Q: What does ωB97M-V/SMD//B3LYP-D4 give for Si-N bond scission by aqueous H3PO4 in Si(OH)3-NHSi(OH)3 (a model cluster for Si3N4) (1 M etchant, 3 more waters treated explicitly, associative channel) (remark: this method missed its lab check)?
A: The G(reactant complex) − G(separated reactants) at 25 °C is 20.5 kJ/mol, the G(TS1) − G(separated reactants) for Si–O formation at 25 °C is 33.4 kJ/mol, the Gibbs energy of the addition intermediate at 25 °C measured from the isolated reactants is 16.1 kJ/mol, the ΔG_TS2 relative to the free reactants (Si-N breaking, T = 25 °C) is 34.2 kJ/mol and the relative Gibbs energy of the post-reaction complex (25 °C, separated reactants as zero) is -48.8 kJ/mol.

Task: estimate the ωB97M-V/SMD//B3LYP-D4 result for the attack of aqueous F⁻ on the oxide of SiGe (modeled by the GeF3-OSiH3 cluster) with rupture of the Ge–O bond (1 M etchant, 3 more waters treated explicitly, associative channel) (remark: this method missed its lab check).
Answer: G(reactant complex) − G(separated reactants) at 25 °C 40.3 kJ/mol, relative free energy ΔG of the adduct IM1 at 25 °C (separated reactants taken as zero) -52.7 kJ/mol, Gibbs free energy of TS2 (Ge–F bond formation and 3 H transfers) relative to the separated reactants at 25 °C -36.7 kJ/mol, relative free energy at 25 °C of the adduct formed as the second intermediate, with the sum of the isolated reactants set to zero -85.4 kJ/mol, TS3 Gibbs energy vs. free reactants (2 H transfers, 25 °C) -58.3 kJ/mol and ΔG(separated reactants → adduct IM3) at 25 °C -68.1 kJ/mol

Task: estimate the r2SCAN-D4/SMD//B3LYP-D4 result for the aqueous cleavage of the Si-Ge bond of SiH2(GeH3)-GeH3 (a cluster model of SiGe) by HF (3 further explicit waters, etchant at 1 mol/L, associative path) (remark: this method missed its lab check).
Answer: G(reactant complex) − G(separated reactants) at 25 °C 27.6 kJ/mol, relative free energy ΔG of the adduct IM1 at 25 °C (separated reactants taken as zero) 73.2 kJ/mol, ΔG_TS2 relative to the free reactants (Si-Ge breaking, T = 25 °C) 90.7 kJ/mol, Gibbs free energy of the second intermediate (bond cleaved, new group on the central atom) relative to the separated reactants at 25 °C 89.1 kJ/mol and relative Gibbs energy of the post-reaction complex (25 °C, separated reactants as zero) -23.2 kJ/mol

Q: What does PBE0-D3(BJ)/SMD//B3LYP-D4 give for oxidation by aqueous HO2⁻ of the Ge–Ge bond in germanium modeled as a Ge(GeH3)2F–GeH3 cluster (3 additional explicit water molecules, 1 M etchant, stepwise oxidation) (remark: this method missed its lab check)?
A: The G(reactant complex) − G(separated reactants) at 25 °C is 20.3 kJ/mol, the Gibbs energy of the addition intermediate at 25 °C measured from the isolated reactants is -0.5 kJ/mol, the ΔG(isolated reactants → TS2) at 25 °C (Ge-O forms while Ge-Ge and O-O break in TS2) is 64.3 kJ/mol and the relative Gibbs energy of the post-reaction complex (25 °C, separated reactants as zero) is -348.0 kJ/mol.

Task: estimate the LC-ωPBE-D3(BJ)/SMD//B3LYP-D4 result for In–N bond rupture by aqueous HCl attack on the [In(OH)3–NH2]⁻ cluster used to model InN in alkali (explicit solvation by 3 extra waters, 1 molar etchant in preassociated form, bond from metal to entering group formed first) (remark: this method missed its lab check; includes the metal's uptake of water; the metal may hold too few waters).
Answer: G(reactant complex) − G(separated reactants) at 25 °C -122.2 kJ/mol, G(TS1) − G(separated reactants) for In–Cl formation at 25 °C -108.1 kJ/mol, relative Gibbs energy ΔG of the intermediate (bond uncleaved, incoming non-water group bound to the metal, 25 °C, separated reactants as zero) -137.0 kJ/mol, ΔG_TS2 relative to the free reactants (In-N breaking, T = 25 °C) -98.9 kJ/mol and relative Gibbs energy of the post-reaction complex (25 °C, separated reactants as zero) -114.4 kJ/mol

Q: What does ωB97M-V/SMD//B3LYP-D4 give for Si-N bond breaking by H2O (H3PO4-assisted, aqueous, Si3N4 cluster model Si(NH2)3-NH2) (1 M etchant, 3 more waters treated explicitly, associative channel) (remark: this method missed its lab check)?
A: The G(reactant complex) − G(separated reactants) at 25 °C is -21.1 kJ/mol, the G(TS1) − G(separated reactants) for Si–O formation at 25 °C is 17.3 kJ/mol, the relative free energy ΔG of the adduct IM1 at 25 °C (separated reactants taken as zero) is -22.7 kJ/mol, the free energy of the hydrogen-transfer transition state TS2 with respect to the isolated reactants at 25 °C is -4.8 kJ/mol, the relative free energy at 25 °C of the adduct formed as the second intermediate, with the sum of the isolated reactants set to zero is -11.7 kJ/mol and the ΔG(separated reactants → adduct IM3) at 25 °C is -72.6 kJ/mol.

Q: What does LC-ωPBE-D3(BJ)/SMD//B3LYP-D4 give for the aqueous oxidation of the Si-C bond of Si(OH)3-CH2SiH3 (a cluster model of SiC or SiCO) by HO2⁻ (3 additional explicit water molecules, 1 M etchant, stepwise oxidation) (remark: this method missed its lab check)?
A: The G(reactant complex) − G(separated reactants) at 25 °C is -10.3 kJ/mol, the G(TS1) − G(separated reactants) for Si–O formation at 25 °C is 37.2 kJ/mol, the Gibbs energy of the addition intermediate at 25 °C measured from the isolated reactants is 25.4 kJ/mol, the Gibbs energy of the second transition state relative to the separated reactants (C-O forms, Si-C breaks, O-O breaks and H transfer, 25 °C) is 144.7 kJ/mol and the relative Gibbs energy of the post-reaction complex (25 °C, separated reactants as zero) is -304.8 kJ/mol.

Q: What does LC-ωPBE-D3(BJ)/SMD//B3LYP-D4 give for aqueous-phase oxidation of GeF3-H at the Ge-H bond by the HO2⁻ anion (3 additional explicit water molecules, 1 M etchant, stepwise oxidation) (remark: this method missed its lab check)?
A: The G(reactant complex) − G(separated reactants) at 25 °C is 34.5 kJ/mol, the relative free energy ΔG of the adduct IM1 at 25 °C (separated reactants taken as zero) is 1.6 kJ/mol, the TS2 free energy vs. free reactants (4 H transfers, 25 °C) is 8.3 kJ/mol, the relative free energy at 25 °C of the adduct formed as the second intermediate, with the sum of the isolated reactants set to zero is -58.1 kJ/mol, the ΔG‡ for Ge-O bond formation via TS3 measured from the separated reactants at 25 °C is -45.8 kJ/mol and the ΔG(separated reactants → adduct IM3) at 25 °C is -49.9 kJ/mol.

Q: What does ωB97M-V/C-PCM//B3LYP-D4 give for Ge–Ge bond rupture on HF2⁻ attack in aqueous medium (germanium represented by the cluster Ge(GeH3)2(OH)–GeH3) (1 M etchant, +3 explicit H2O, direct reaction, no adduct formed) (remark: this method missed its lab check)?
A: The G(reactant complex) − G(separated reactants) at 25 °C is 25.1 kJ/mol, the Gibbs energy at 25 °C of transition state 1 (Ge–F formation with Ge–Ge scission) with respect to the infinitely separated reactants is 116.9 kJ/mol, the relative free energy of the post-cleavage intermediate carrying a new group on its center (25 °C, sum of isolated reactants set to zero) is 114.1 kJ/mol, the TS2 free energy vs. free reactants (3 H transfers, 25 °C) is 134.0 kJ/mol and the relative Gibbs energy of the post-reaction complex (25 °C, separated reactants as zero) is 30.7 kJ/mol.

Q: What does ωB97M-V/C-PCM//B3LYP-D4 give for the oxidation of the Si-Si bond in the silicon cluster model SiH2F-SiH3 by H2O2 in aqueous solution (3 additional explicit water molecules, 1 M etchant, stepwise oxidation) (remark: this method missed its lab check)?
A: The G(reactant complex) − G(separated reactants) at 25 °C is 22.9 kJ/mol, the free energy of TS1 with respect to the isolated reactants at 25 °C (Si–O formation with 2 H transfers) is 57.9 kJ/mol, the Gibbs energy of the addition intermediate at 25 °C measured from the isolated reactants is 50.0 kJ/mol, the Gibbs energy of the second transition state relative to the separated reactants (2 Si-O bonds form, Si-Si breaks, O-O breaks and 2 H transfers, 25 °C) is 98.5 kJ/mol and the relative Gibbs energy of the post-reaction complex (25 °C, separated reactants as zero) is -514.0 kJ/mol.

Q: What does ωB97M-V/C-PCM//B3LYP-D4 give for aqueous Si–F bond cleavage in Si(OH)F2-F by H2O with the assistance of HF (1 M etchant, 3 more waters treated explicitly, associative channel) (remark: this method missed its lab check)?
A: The G(reactant complex) − G(separated reactants) at 25 °C is 39.1 kJ/mol, the relative free energy ΔG of the adduct IM1 at 25 °C (separated reactants taken as zero) is 20.2 kJ/mol, the relative free energy at 25 °C of the adduct formed as the second intermediate, with the sum of the isolated reactants set to zero is 25.8 kJ/mol, the G_rel of TS3 (breaking Si···F bond, 3 H transfers, zero at separated reactants, 25 °C) is 55.6 kJ/mol and the relative Gibbs energy of the post-reaction complex (25 °C, separated reactants as zero) is 28.7 kJ/mol.

Task: estimate the ωB97M-V/C-PCM//B3LYP-D4 result for the aqueous cleavage of the B-N bond of B(NH2)(OH)-NHB(NH2)2 (a cluster model of boron nitride) by HF2⁻ (3 further explicit waters, etchant at 1 mol/L, associative path) (remark: this method missed its lab check).
Answer: G(reactant complex) − G(separated reactants) at 25 °C 40.3 kJ/mol, G(TS1) − G(separated reactants) for B–F formation at 25 °C 67.1 kJ/mol, relative free energy ΔG of the adduct IM1 at 25 °C (separated reactants taken as zero) 12.9 kJ/mol, free energy of the hydrogen-transfer transition state TS2 with respect to the isolated reactants at 25 °C 60.7 kJ/mol, relative free energy at 25 °C of the adduct formed as the second intermediate, with the sum of the isolated reactants set to zero 61.9 kJ/mol and ΔG(separated reactants → adduct IM3) at 25 °C 36.6 kJ/mol

Task: estimate the LC-ωPBE-D3(BJ)/SMD//B3LYP-D4 result for rupture of the Si–O linkage of SiF3-OSi(OH)3 (a molecular model of SiO2) in water on attack by HO2⁻ (whose O–O linkage stays intact) (1 M etchant, 3 more waters treated explicitly, associative channel) (remark: this method missed its lab check).
Answer: G(reactant complex) − G(separated reactants) at 25 °C -13.3 kJ/mol, G(TS1) − G(separated reactants) for Si–O formation at 25 °C -9.6 kJ/mol, relative free energy ΔG of the adduct IM1 at 25 °C (separated reactants taken as zero) -16.8 kJ/mol, relative free energy at 25 °C of the adduct formed as the second intermediate, with the sum of the isolated reactants set to zero -65.4 kJ/mol, ΔG‡ for Si-O bond formation via TS3 measured from the separated reactants at 25 °C -39.4 kJ/mol and ΔG(separated reactants → adduct IM3) at 25 °C -50.8 kJ/mol

Task: estimate the ωB97M-V/SMD//B3LYP-D4 result for the breaking of the silicon-silicon bond in SiH2(SiH3)-SiH3 (a molecular model of silicon) by the OH⁻ ion in water (1 M etchant, 3 more waters treated explicitly, associative channel) (remark: this method missed its lab check).
Answer: G(reactant complex) − G(separated reactants) at 25 °C 32.4 kJ/mol, G(TS1) − G(separated reactants) for Si–O formation at 25 °C 47.6 kJ/mol, relative free energy ΔG of the adduct IM1 at 25 °C (separated reactants taken as zero) 36.4 kJ/mol, Gibbs free energy ΔG at 25 °C of the second transition state, in which the Si–Si bond breaks, referenced to infinitely separated reactants 54.0 kJ/mol, Gibbs free energy of the second intermediate (bond cleaved, new group on the central atom) relative to the separated reactants at 25 °C 36.2 kJ/mol and relative Gibbs energy of the post-reaction complex (25 °C, separated reactants as zero) -64.3 kJ/mol

Task: estimate the ωB97M-V/C-PCM//B3LYP-D4 result for Si-O scission by OH⁻(aq) in Si(OH)3-OSn(OH)3 (Sn silicate cluster) (1 M etchant, 3 more waters treated explicitly, associative channel) (remark: this method missed its lab check; includes the metal's uptake of water; the metal may hold too few waters; forms with a further bridge, which can be much lower, were left out).
Answer: G(reactant complex) − G(separated reactants) at 25 °C -100.8 kJ/mol, free energy of TS1 with respect to the isolated reactants at 25 °C (Si–O formation with 2 H transfers) 1.1 kJ/mol, Gibbs energy of the addition intermediate at 25 °C measured from the isolated reactants -52.6 kJ/mol, ΔG_TS2 relative to the free reactants (Si-O breaking, T = 25 °C) -48.7 kJ/mol and relative Gibbs energy of the post-reaction complex (25 °C, separated reactants as zero) -93.8 kJ/mol

Task: estimate the ωB97M-V/SMD//B3LYP-D4 result for the rupture of the silicon–silicon bond in a SiH(SiH3)2-SiH3 cluster representing silicon by two molecules of HF in aqueous medium (with 3 extra water molecules treated explicitly, 1 mol L⁻¹ preassembled etchant, via an associative pathway) (remark: this method missed its lab check).
Answer: G(reactant complex) − G(separated reactants) at 25 °C 31.1 kJ/mol, free energy of TS1 with respect to the isolated reactants at 25 °C (Si–F formation with 2 H transfers) 118.2 kJ/mol, Gibbs energy of the addition intermediate at 25 °C measured from the isolated reactants 106.0 kJ/mol, ΔG(TS2) vs. separated reactants (Si-Si breaks, H transfer, 25 °C) 133.0 kJ/mol and relative Gibbs energy of the post-reaction complex (25 °C, separated reactants as zero) -38.8 kJ/mol

Task: estimate the ωB97M-V/SMD//B3LYP-D4 result for the aqueous Sn(OH)2F-OSn(OH)3 + HF + H3O⁺ reaction (Sn–O cleavage, SnO2 cluster model) (explicit solvation by 3 extra waters, 1 molar etchant in preassociated form, bond from metal to entering group formed first) (remark: this method missed its lab check; includes the metal's uptake of water; the metal may hold too few waters; forms with a further bridge, which can be much lower, were left out).
Answer: G(reactant complex) − G(separated reactants) at 25 °C -105.0 kJ/mol, relative free energy ΔG of IM1 at 25 °C (bond still intact, new ligand other than water at the metal centre, separated reactants taken as zero) -164.9 kJ/mol, Gibbs free energy of the second intermediate (bond intact, new non-water ligand on the metal) relative to the separated reactants at 25 °C -103.6 kJ/mol, relative Gibbs energy of TS3 (Sn-O scission, 25 °C, separated reactants = 0) -99.2 kJ/mol and relative Gibbs energy of the post-reaction complex (25 °C, separated reactants as zero) -145.0 kJ/mol

Task: estimate the PBE0-D3(BJ)/SMD//B3LYP-D4 result for Si–Si bond cleavage by water in the presence of aqueous F⁻ in the Si model cluster Si(OH)3-SiH3 (1 M etchant, 3 more waters treated explicitly, associative channel) (remark: this method missed its lab check).
Answer: G(reactant complex) − G(separated reactants) at 25 °C 2.0 kJ/mol, G(TS1) − G(separated reactants) for Si–O formation at 25 °C 62.0 kJ/mol, relative free energy ΔG of the adduct IM1 at 25 °C (separated reactants taken as zero) 59.3 kJ/mol, ΔG(TS2) vs. separated reactants (Si-Si breaks, H transfer, 25 °C) 71.7 kJ/mol, Gibbs free energy of the second intermediate (bond cleaved, new group on the central atom) relative to the separated reactants at 25 °C 35.4 kJ/mol and TS3 Gibbs energy vs. free reactants (3 H transfers, 25 °C) 32.9 kJ/mol

Q: What does ωB97M-V/SMD//B3LYP-D4 give for Ge–Si bond oxidation in Ge(OH)3-SiH3 (SiGe model cluster) by aqueous HO2⁻ (3 additional explicit water molecules, 1 M etchant, stepwise oxidation) (remark: this method missed its lab check)?
A: The G(reactant complex) − G(separated reactants) at 25 °C is -0.7 kJ/mol, the G(TS1) − G(separated reactants) for Si–O formation at 25 °C is 13.6 kJ/mol, the Gibbs free energy of the first intermediate (bond intact) relative to the separated reactants at 25 °C is -2.6 kJ/mol, the ΔG_TS2 relative to the free reactants (Ge-Si breaking, T = 25 °C) is 3.9 kJ/mol, the G(INT2) − G(separated reactants) at 25 °C (bond cleaved, no new bond in its place) is -58.7 kJ/mol and the ΔG(TS3) vs. separated reactants (Si–O formation, H transfer, 25 °C) is -22.6 kJ/mol.

Q: What does ωB97M-V/SMD//B3LYP-D4 give for the H2F3⁻-induced splitting of the Si–N bond of the water-solvated silicon nitride cluster Si(NHSiH3)3-NH2 (1 M etchant, 3 more waters treated explicitly, associative channel) (remark: this method missed its lab check)?
A: The G(reactant complex) − G(separated reactants) at 25 °C is -2.3 kJ/mol, the G(TS1) − G(separated reactants) for Si–F formation at 25 °C is 18.6 kJ/mol, the Gibbs energy of the addition intermediate at 25 °C measured from the isolated reactants is -47.1 kJ/mol, the Gibbs free energy ΔG at 25 °C of the second transition state, in which the Si–N bond breaks and H is transferred, referenced to infinitely separated reactants is -22.8 kJ/mol and the relative Gibbs energy of the post-reaction complex (25 °C, separated reactants as zero) is -84.5 kJ/mol.

Task: estimate the ωB97M-V/C-PCM//B3LYP-D4 result for the splitting of the silicon–fluorine bond of SiH2(SiH3)–F (a cluster mimicking silicon etched with a halogen) by solvent water with assistance from HF (1 M etchant, 3 more waters treated explicitly, associative channel) (remark: this method missed its lab check).
Answer: G(reactant complex) − G(separated reactants) at 25 °C 29.7 kJ/mol, Gibbs energy of the addition intermediate at 25 °C measured from the isolated reactants 35.5 kJ/mol, ΔG(separated reactants → TS2) for Si–F bond cleavage with 2 transfers of H at 25 °C 67.3 kJ/mol and relative Gibbs energy of the post-reaction complex (25 °C, separated reactants as zero) 51.8 kJ/mol

Q: What does ωB97M-V/SMD//B3LYP-D4 give for the aqueous oxidation of the Ge-Si bond of Ge(OSiH3)2(SiH3)-SiH3 (a cluster model of SiGe under its native oxide) by H2O2 (3 further explicit waters, etchant at 1 mol/L, multistep oxidation) (remark: this method missed its lab check)?
A: The G(reactant complex) − G(separated reactants) at 25 °C is 20.4 kJ/mol, the Gibbs energy of the first transition state relative to the separated reactants (Si-O forms, Ge-Si breaks and H transfer, 25 °C) is 95.4 kJ/mol, the G_rel of the intermediate (bond cleaved without replacement, T = 25 °C, isolated reactants as zero) is 55.3 kJ/mol, the Gibbs energy of the second transition state relative to the separated reactants (Ge-O forms, O-O breaks and 2 H transfers, 25 °C) is 84.9 kJ/mol and the relative Gibbs energy of the post-reaction complex (25 °C, separated reactants as zero) is -428.9 kJ/mol.

Q: What does r2SCAN-D4/SMD//B3LYP-D4 give for the aqueous cleavage of the Si-Si bond of SiH(OH)-SiH2 in the ring SiH(OH)(SiH2)3 (a cluster model of amorphous silicon) by water (microsolvated by 3 additional waters, in pure water, direct adduct-free channel) (remark: this method missed its lab check)?
A: The G(reactant complex) − G(separated reactants) at 25 °C is 12.4 kJ/mol, the free energy of the first transition state (Si–O bond formation, Si–Si bond breaking and hydrogen transfer) with respect to the isolated reactants at 25 °C is 61.7 kJ/mol, the relative free energy of the post-cleavage intermediate carrying a new group on its center (25 °C, sum of isolated reactants set to zero) is 15.1 kJ/mol, the TS2 free energy vs. free reactants (2 H transfers, 25 °C) is 14.4 kJ/mol and the relative Gibbs energy of the post-reaction complex (25 °C, separated reactants as zero) is -123.0 kJ/mol.

Task: estimate the ωB97M-V/SMD//B3LYP-D4 result for the aqueous cleavage of the Al-O bond of Al(OH)2(H2O)-OSi(OH)3 (a cluster model of a silicate of Al) by acetic acid (with 3 extra explicit water molecules and 1 M etchant, route where the new group first attaches to the metal) (remark: this method missed its lab check; includes the metal's uptake of water; the metal may hold too few waters; forms with a further bridge, which can be much lower, were left out).
Answer: G(reactant complex) − G(separated reactants) at 25 °C -14.7 kJ/mol, G(TS1) − G(separated reactants) for Al–O formation at 25 °C -5.8 kJ/mol, relative free energy ΔG of IM1 at 25 °C (bond still intact, new ligand other than water at the metal centre, separated reactants taken as zero) -21.4 kJ/mol, free energy of the hydrogen-transfer transition state TS2 with respect to the isolated reactants at 25 °C -0.7 kJ/mol, Gibbs free energy of the second intermediate (bond intact, new non-water ligand on the metal) relative to the separated reactants at 25 °C -1.0 kJ/mol and relative Gibbs energy of TS3 (Al-O scission, 25 °C, separated reactants = 0) 17.7 kJ/mol